Compound, Case, Theory, Remark, Result
interstitial H near the interface of pseudomorphic Si0.5Ge0.5 on Si(001), "7.4 Å into the Si0.5Ge0.5 from interface 1, bonded to 1 Ge + 1 Si at charge +1, bonded to 1 Si at charge -1", HSE06 hybrid DFT, one site in one model; this method missed its lab check, effective correlation energy U (charge 0) -0.59 eV
nitrogen-on-oxygen substitutional defect in amorphous indium-gallium-zinc oxide (In:Ga:Zn molar ratio of 3:1:1), "at an O site originally bonded to Ga at 1.86 Å, Zn at 2.06 Å, In at 2.34 Å, In at 2.48 Å", HSE06 (relaxed in HSE06), "a learned potential made the glass; not checked against measurements, and a related check on crystals missed; one site in one model", effective correlation energy U -0.52 eV
amorphous indium gallium zinc oxide (In:Ga:Zn = 1:1:2 in atomic ratio) with interstitial oxygen, "at a site where it rests at charge 0 as a peroxide ion, with O bonded to Ga at 1.90 Å, In at 2.47 Å, and O bonded to Ga at 1.89 Å, Zn at 2.03 Å", HISS, "a learned potential made the glass; not checked against measurements, and a related check on crystals missed; a single hole may be bound too weakly; one site in one model; includes a lasting rearrangement of the glass; a lower form of another sort isn't counted", effective correlation energy U -2.24 eV
O vacancy near the interface of SiO2 on polar 4H-SiC surfaces, "2.6 Å into the amorphous SiO2 from interface 1, the Si face, (0001), of 4H-SiC against SiO2, at a site bonded to 2 Si", r2SCAN meta-GGA, one site in one model; the carrier is trapped on other atoms nearby; not converged with the cell's size; the same calculation in HSE06 missed its lab check, effective correlation energy U (charge +1) -0.74 eV
substitutional nitrogen impurity (N_O) in amorphous InGaZnO4 prepared by melt quenching at 3 K/ps, "at an O site originally bonded to Ga at 1.88 Å, Zn at 2.02 Å, Zn at 2.10 Å, In at 2.29 Å", HSE06 hybrid DFT, "a learned potential made the glass; not checked against measurements, and a related check on crystals missed; a single hole may be bound too weakly; one site in one model; includes a lasting rearrangement of the glass", effective correlation energy U -0.64 eV
oxygen vacancy (V_O) close to the interface between amorphous SiO2 and amorphous InGaZnO4, "3.1 Å into the amorphous InGaZnO4 from interface 2, at a site bonded to 1 Ga + 1 In + 1 Zn", HISS, one site in one model; not converged with the cell's size; a lower structure may be missing; the same calculation in HSE06 missed its lab check, effective correlation energy U (charge +1) -0.24 eV
oxygen vacancy (V_O) close to the interface between amorphous ZrO2 and amorphous Al2O3, "5.4 Å into the amorphous ZrO2 from interface 1, at a site bonded to 3 Zr", r2SCAN meta-GGA, one site in one model; a lower structure may be missing; the same calculation in HSE06 missed its lab check, effective correlation energy U (charge +1) 0.00 eV
nitrogen-on-oxygen substitutional defect in amorphous indium-gallium-zinc oxide (In:Ga:Zn molar ratio of 2:1:2), "at an O site originally bonded to Zn at 2.03 Å, Zn at 2.08 Å, In at 2.11 Å, In at 2.25 Å", HISS, "a learned potential made the glass; not checked against measurements, and a related check on crystals missed; a single hole may be bound too weakly; one site in one model", effective correlation energy U 0.38 eV
O vacancy near the Al2O3/4H-SiC(0001) interface, "4.8 Å into the amorphous Al2O3 from interface 1, the Si face, (0001), of 4H-SiC against Al2O3, at a site bonded to 4 Al", r2SCAN meta-GGA, one site in one model; a lower structure may be missing; the same calculation in HSE06 missed its lab check, effective correlation energy U (charge +1) -0.21 eV
O_i in a-In-Ga-O (In:Ga = 1:5), "at a site where it rests at charge 0 as a peroxide ion, with O bonded to Ga at 1.91 Å, Ga at 2.04 Å, and O bonded to Ga at 2.08 Å, Ga at 2.21 Å", HSE06 (relaxed in HSE06), "a learned potential made the glass; not checked against measurements, and a related check on crystals missed; one site in one model; includes a lasting rearrangement of the glass", effective correlation energy U -0.70 eV
nitrogen incorporated in place of oxygen in an amorphous In-Zn-O network (In-to-Zn ratio of 5 to 1), "at an O site originally bonded to In at 2.04 Å, In at 2.07 Å, In at 2.11 Å", HSE06 (relaxed in HSE06), "a learned potential made the glass; not checked against measurements, and a related check on crystals missed; one site in one model", effective correlation energy U 0.02 eV
•Si≡Si3 defect near the Si2N2O/Si(001) interface, 1.0 Å into the Si from interface 2, HSE06 hybrid DFT, one site in one model; this method failed its lab check, effective correlation energy U (charge 0) 0.95 eV